{"formula": "Mo(110) surface reaction step Zn(C2H5)(s) + MoF6(s) → Zn(C2H5)F(s) + MoF5(s), with (s) denoting an adsorbed surface species", "xc": "r²SCAN+rVV10//rev-vdW-DF2", "remark": "this method puts whole depositions too far uphill; an adsorbed state has a lower form, perhaps behind a barrier", "reaction energy at infinite separation of the adsorbed species [eV]": -1.53}
{"formula": "otherwise clean Si(001)-2×1", "case": "reaction H* + H* → H2(g) (recombinative desorption) at the two atoms of one dimer (Ge-H and Ge-H), 2.36 nm² cell", "xc": "RPBE//r²SCAN+rVV10", "remark": "not checked against measurements; other bonds change too; the surface rearranged as it relaxed", "ΔE_rxn (separated products) [eV]": 0.81, "reaction energy with products still adsorbed [eV]": 0.84, "ΔE_des of the gaseous product [eV]": -0.02}
{"formula": "(111) surface of silicon with one F atop every top-layer Si atom", "case": "etch step (*Si)3SiF + F(g) → (*Si)2SiF2 + *Si• (F• breaking the Si-Si back bond), 1.15 nm² cell", "xc": "rev-vdW-DF2//r²SCAN+rVV10", "remark": "not checked against measurements; its electronic state is in doubt", "reaction energy from the separated reactants to the product [eV]": -3.71}
{"formula": "Ni(CH2CHCH2)2* ⟶ Ni(CH2CHCH2)(CH2CHCH)* + H* at the Ni-terminated (100) facet of δ-phase Ni2Si (lattice constants b < a < c)", "xc": "RPBE//rev-vdW-DF2", "remark": "this method puts whole depositions too far uphill", "reaction energy at infinite separation of the adsorbed species [eV]": 0.15}
{"formula": "amorphous SiO2 with 4.1 OH per nm²", "case": "reaction O-H* + HfCp(NMe2)3 → O-Hf(C5H5)(NMe2)2* + HNMe2 (HfCp(NMe2)3 = (cyclopentadienyl)tris(dimethylamido)hafnium) at a full inhibitor layer of acetic acid (bound by AcOH + OH* → C2H3O2* + H2O; 3.4 per nm²), 1.45 nm² cell", "xc": "ωB97M-V//r²SCAN+rVV10", "remark": "not checked against measurements; one patch of a glass that a learned potential made; the slab has a lower form", "energy of the adsorbed products relative to the separated reactants [eV]": -0.56, "net reaction energy with reactants and products at infinite separation [eV]": -0.59}
{"formula": "bond scission of adsorbed Al(CH3)F2 that gives Al(CH3)F* and F* on tungsten (110)", "xc": "optB88-vdW//rev-vdW-DF2", "remark": "this method puts whole depositions too far uphill", "reaction energy at infinite separation of the adsorbed species [eV]": 0.58}
{"formula": "CCCCHO + O → CCCCO + OH reaction with all species adsorbed on Ru(10-11)", "xc": "rev-vdW-DF2", "remark": "not checked against measurements", "reaction energy at infinite separation of the adsorbed species [eV]": 0.73}
{"formula": "reaction Al(iPr-amd)(CH3)2* → Al(iPr-amd)(CH3)* + CH3* on Cu(111)", "case": "iPr-amd: N,N'-diisopropylacetamidinate", "xc": "r²SCAN+rVV10//rev-vdW-DF2", "remark": "this method puts whole depositions too far uphill", "reaction energy at infinite separation of the adsorbed species [eV]": -0.30}
{"formula": "reaction H2* → 2 H* on Al/Sc-terminated Al3Sc(111) precovered with 10.3 H per nm²", "case": "1.16 nm² cell", "xc": "optB88-vdW//rev-vdW-DF2", "remark": "not checked against measurements", "reaction energy at infinite separation of the adsorbed species [eV]": -0.15}
{"formula": "splitting of chemisorbed CH2CHCH into adsorbed CHCHCH and a hydrogen adatom on Si-terminated TaSi2(10-12)", "xc": "r²SCAN+rVV10//rev-vdW-DF2", "remark": "not checked against measurements", "reaction energy at infinite separation of the adsorbed species [eV]": -0.47}
{"formula": "reaction Ir(Cp)* → Ir(cyclo[CCHCHCHCH])* + H* on Ir(211)", "xc": "optB88-vdW//rev-vdW-DF2", "remark": "this method puts whole depositions too far uphill", "reaction energy at infinite separation of the adsorbed species [eV]": -0.08}
{"formula": "splitting of chemisorbed SiHI2 into adsorbed SiI2 and a hydrogen adatom on Si-terminated NbSi2(10-12)", "xc": "optB88-vdW//rev-vdW-DF2", "remark": "not checked against measurements; the surface itself rearranges", "reaction energy at infinite separation of the adsorbed species [eV]": -0.22}